First-principles data

Compound; System; Method; Remark; Result
the gas-phase protolysis Hf(CH3O)4 + CH3SH → Hf(CH3O)3(CH3S) + CH3OH; -; PW6B95-D3(BJ)//ωB97X-D3(BJ); the same calculation in ωB97M-V missed its lab check on transition metals' reaction enthalpies; heat of reaction ΔH at 298 K 45.2 kJ mol⁻¹
bimolecular gas-phase abstraction step GeH3 + Ta(CH3)3Cl2 → GeH3Cl + Ta(CH3)3Cl; -; PBE0-D3(BJ)//ωB97X-D3(BJ); "the same calculation in ωB97M-V missed its lab check on transition metals' reaction enthalpies; strong spin-orbit coupling is left out"; heat of reaction ΔH at 298 K 15.0 kJ mol⁻¹
gas-phase protolysis TaHCp2(OH)2 + H2O → TaCp2(OH)3 + H2; -; PBE0-D3(BJ)//ωB97X-D3(BJ); the same calculation in ωB97M-V missed its lab check on transition metals' reaction enthalpies; heat of reaction ΔH at 298 K -46.1 kJ mol⁻¹
gas-phase protolysis Co(tmeda)Cl2 + (CH3)2NNH2 → Co(CH3N(CH3)NH)(tmeda)Cl + HCl; tmeda: tetramethylethylenediamine; PW6B95-D3(BJ)//ωB97X-D3(BJ); the same calculation in ωB97M-V missed its lab check on transition metals' reaction enthalpies; heat of reaction ΔH at 298 K 116.4 kJ mol⁻¹
the gas-phase ligand exchange Al(CH3)2Cl + Si(CH3)3(N(CH3)2) → Al(N(CH3)2)(CH3)2 + SiCl(CH3)3; -; ωB97M-V//ωB97X-D3(BJ); not checked against measurements; "heat of reaction ΔH at 298 K 18.5 kJ mol⁻¹; Gibbs free energy change for the reaction at 100 °C and 1 bar 25.0 kJ mol⁻¹; Gibbs free energy change for the reaction at 200 °C and 1 bar 26.3 kJ mol⁻¹; Gibbs free energy change for the reaction at 300 °C and 1 bar 27.6 kJ mol⁻¹; Gibbs free energy change for the reaction at 400 °C and 1 bar 28.7 kJ mol⁻¹"
gas-phase reaction of the rhodium amidinate complex Rh(Me-amd)(CO)2 with atomic bromine to form Rh(CH3NC(CH3)NCH2)(CO)2 and HBr; Me-amd: N,N'-dimethylacetamidinate; ωB97M-V//ωB97X-D3(BJ); this method missed its lab check on transition metals' reaction enthalpies; "heat of reaction ΔH at 298 K -1.2 kJ mol⁻¹; Gibbs free energy change for the reaction at 100 °C and 1 bar -8.0 kJ mol⁻¹; Gibbs free energy change for the reaction at 200 °C and 1 bar -10.3 kJ mol⁻¹; Gibbs free energy change for the reaction at 300 °C and 1 bar -12.8 kJ mol⁻¹; Gibbs free energy change for the reaction at 400 °C and 1 bar -15.4 kJ mol⁻¹"
gas-phase protolysis TaH3Cp2 + N2H4 → TaH3(NH2NH)Cp + CpH; -; PW6B95-D3(BJ)//ωB97X-D3(BJ); the same calculation in ωB97M-V missed its lab check on transition metals' reaction enthalpies; heat of reaction ΔH at 298 K 99.2 kJ mol⁻¹
the gas-phase ligand exchange NiCl2 + SiH(CH3)3 → NiHCl + SiCl(CH3)3; -; r²SCAN-D4//ωB97X-D3(BJ); not checked against measurements; heat of reaction ΔH at 298 K 42.7 kJ mol⁻¹
protolytic elimination of CH4 from SiHF2CH3 + HF to form SiHF3 in the gas phase; -; r²SCAN-D4//ωB97X-D3(BJ); -; heat of reaction ΔH at 298 K -149.6 kJ mol⁻¹
protolytic elimination of HCl from SnCl2 + HBr to form SnBrCl in the gas phase; -; ωB97M-V//ωB97X-D3(BJ); -; "heat of reaction ΔH at 298 K -10.3 kJ mol⁻¹; Gibbs free energy change for the reaction at 100 °C and 1 bar -12.0 kJ mol⁻¹; Gibbs free energy change for the reaction at 200 °C and 1 bar -12.4 kJ mol⁻¹; Gibbs free energy change for the reaction at 300 °C and 1 bar -12.8 kJ mol⁻¹; Gibbs free energy change for the reaction at 400 °C and 1 bar -13.2 kJ mol⁻¹"
protolytic elimination of HCl from TiHCl3 + H2 to form TiH2Cl2 in the gas phase; -; r²SCAN-D4//ωB97X-D3(BJ); the same calculation in ωB97M-V missed its lab check on transition metals' reaction enthalpies; heat of reaction ΔH at 298 K 200.4 kJ mol⁻¹
gas-phase formation of Ti(CH3)4 and Al(CH3)2Br from Ti(CH3)3Br and Al(CH3)3 via ligand exchange; -; PBE0-D3(BJ)//ωB97X-D3(BJ); not checked against measurements; heat of reaction ΔH at 298 K 31.4 kJ mol⁻¹
gas-phase formation of TiCl3I and Al(CH3)I2 from Ti(CH3)Cl3 and AlI3 via ligand exchange; -; ωB97M-V//ωB97X-D3(BJ); not checked against measurements; "heat of reaction ΔH at 298 K -5.2 kJ mol⁻¹; Gibbs free energy change for the reaction at 100 °C and 1 bar -12.1 kJ mol⁻¹; Gibbs free energy change for the reaction at 200 °C and 1 bar -13.4 kJ mol⁻¹; Gibbs free energy change for the reaction at 300 °C and 1 bar -14.7 kJ mol⁻¹; Gibbs free energy change for the reaction at 400 °C and 1 bar -15.8 kJ mol⁻¹"
bimolecular oxidative-addition reaction between RhH(CO)3(g) and SiHCl3(g) producing RhH2(SiCl3)(CO)3(g); -; r²SCAN-D4//ωB97X-D3(BJ); the same calculation in ωB97M-V missed its lab check on transition metals' reaction enthalpies; heat of reaction ΔH at 298 K -76.6 kJ mol⁻¹
Zn(C2H4)(C2H5) + OH abstraction channel of the gas-phase O + Zn(C2H5)2 reaction; -; PBE0-D3(BJ)//ωB97X-D3(BJ); -; heat of reaction ΔH at 298 K -47.9 kJ mol⁻¹
bimolecular gas-phase abstraction step GeH3 + HfI4 → GeH3I + HfI3; -; PW6B95-D3(BJ)//ωB97X-D3(BJ); "the same calculation in ωB97M-V missed its lab check on transition metals' reaction enthalpies; strong spin-orbit coupling is left out"; heat of reaction ΔH at 298 K 69.5 kJ mol⁻¹
the gas-phase abstraction SiH(N(CH3)2)3 + CH3 → Si(N(CH3)2)3 + CH4; -; r²SCAN-D4//ωB97X-D3(BJ); -; heat of reaction ΔH at 298 K -47.1 kJ mol⁻¹
formation of RuO(CO)3 and N2 from Ru(CO)3 and N2O by gas-phase O-atom transfer; -; CCSD(T)//ωB97X-D3(BJ); the same calculation in ωB97M-V missed its lab check on transition metals' reaction enthalpies; heat of reaction ΔH at 298 K -287.6 kJ mol⁻¹
the gas-phase ligand exchange TiH(CH3)Cl2 + SiH4 → TiH2(CH3)Cl + SiH3Cl; -; PBE0-D3(BJ)//ωB97X-D3(BJ); not checked against measurements; heat of reaction ΔH at 298 K 121.8 kJ mol⁻¹
gas-phase protonolysis of CpRu(CO)2Et by CH3SH, giving Ru(C2H5)(CH3S)(CO)2 and CpH; -; PBE0-D3(BJ)//ωB97X-D3(BJ); the same calculation in ωB97M-V missed its lab check on transition metals' reaction enthalpies; heat of reaction ΔH at 298 K 121.9 kJ mol⁻¹
the gas-phase protolysis Ta(NH2)3I2 + NH3 → Ta(NH2)4I + HI; -; ωB97M-V//ωB97X-D3(BJ); this method missed its lab check on transition metals' reaction enthalpies; "heat of reaction ΔH at 298 K 44.6 kJ mol⁻¹; Gibbs free energy change for the reaction at 100 °C and 1 bar 44.3 kJ mol⁻¹; Gibbs free energy change for the reaction at 200 °C and 1 bar 43.7 kJ mol⁻¹; Gibbs free energy change for the reaction at 300 °C and 1 bar 42.8 kJ mol⁻¹; Gibbs free energy change for the reaction at 400 °C and 1 bar 41.7 kJ mol⁻¹"
bimolecular oxidative-addition reaction between MoI4(g) and CH3OH(g) producing MoH(CH3O)I4(g); -; PBE0-D3(BJ)//ωB97X-D3(BJ); the same calculation in ωB97M-V missed its lab check on transition metals' reaction enthalpies; heat of reaction ΔH at 298 K 73.5 kJ mol⁻¹
the gas-phase protolysis TaH2F3 + H2 → TaH3F2 + HF; -; ωB97M-V//ωB97X-D3(BJ); this method missed its lab check on transition metals' reaction enthalpies; "heat of reaction ΔH at 298 K 156.6 kJ mol⁻¹; Gibbs free energy change for the reaction at 100 °C and 1 bar 147.6 kJ mol⁻¹; Gibbs free energy change for the reaction at 200 °C and 1 bar 145.4 kJ mol⁻¹; Gibbs free energy change for the reaction at 300 °C and 1 bar 143.2 kJ mol⁻¹; Gibbs free energy change for the reaction at 400 °C and 1 bar 141.2 kJ mol⁻¹"
gas-phase ligand exchange Ti(CH3)2Cp2 + BH3 → TiH(CH3)Cp2 + BH2CH3; -; PW6B95-D3(BJ)//ωB97X-D3(BJ); not checked against measurements; heat of reaction ΔH at 298 K -45.2 kJ mol⁻¹
protolytic elimination of CH3CHCH2 from Ni(CH2CHCH2)2 + HBr to form Ni(CH2CHCH2)Br in the gas phase; -; ωB97M-V//ωB97X-D3(BJ); this method missed its lab check on transition metals' reaction enthalpies; "heat of reaction ΔH at 298 K -39.6 kJ mol⁻¹; Gibbs free energy change for the reaction at 100 °C and 1 bar -61.6 kJ mol⁻¹; Gibbs free energy change for the reaction at 200 °C and 1 bar -66.8 kJ mol⁻¹; Gibbs free energy change for the reaction at 300 °C and 1 bar -71.8 kJ mol⁻¹; Gibbs free energy change for the reaction at 400 °C and 1 bar -76.5 kJ mol⁻¹"
the gas-phase oxidative addition Ru(Me-amd)2(CO) + HI → RuH(Me-amd)2I(CO); Me-amd: N,N'-dimethylacetamidinate; ωB97M-V//ωB97X-D3(BJ); "this method missed its lab check on transition metals' reaction enthalpies; the path may end in a higher isomer of the product"; "heat of reaction ΔH at 298 K -86.9 kJ mol⁻¹; Gibbs free energy change for the reaction at 100 °C and 1 bar -23.3 kJ mol⁻¹; Gibbs free energy change for the reaction at 200 °C and 1 bar -7.0 kJ mol⁻¹; Gibbs free energy change for the reaction at 300 °C and 1 bar 9.1 kJ mol⁻¹; Gibbs free energy change for the reaction at 400 °C and 1 bar 25.0 kJ mol⁻¹"
gas-phase formation of MoBr3I and AlBrI2 from MoBr4 and AlI3 via ligand exchange; -; r²SCAN-D4//ωB97X-D3(BJ); not checked against measurements; heat of reaction ΔH at 298 K -10.3 kJ mol⁻¹
protolytic elimination of HCl from SnClI + HI to form SnI2 in the gas phase; -; CCSD(T)//ωB97X-D3(BJ); -; heat of reaction ΔH at 298 K -18.2 kJ mol⁻¹
gas-phase formation of HfH2Cl2 and SiH3Cl from HfHCl3 and SiH4 via ligand exchange; -; r²SCAN-D4//ωB97X-D3(BJ); not checked against measurements; heat of reaction ΔH at 298 K 130.3 kJ mol⁻¹
reaction Cu(acac) + HCl → CuH(acac)Cl in the gas phase; acac: acetylacetonate; PBE0-D3(BJ)//ωB97X-D3(BJ); "the same calculation in ωB97M-V missed its lab check on transition metals' reaction enthalpies; a species has a lower, rearranged form; a species is a high-lying triplet, not what would really form"; heat of reaction ΔH at 298 K 101.9 kJ mol⁻¹
the gas-phase protolysis TiBr4 + CH3C(O)OH → Ti(CH3C(O)O)Br3 + HBr; -; CCSD(T)//ωB97X-D3(BJ); the same calculation in ωB97M-V missed its lab check on transition metals' reaction enthalpies; heat of reaction ΔH at 298 K 7.0 kJ mol⁻¹
the gas-phase protolysis VOCl3 + H2O2 → VO(OOH)Cl2 + HCl; -; PW6B95-D3(BJ)//ωB97X-D3(BJ); the same calculation in ωB97M-V missed its lab check on transition metals' reaction enthalpies; heat of reaction ΔH at 298 K -3.3 kJ mol⁻¹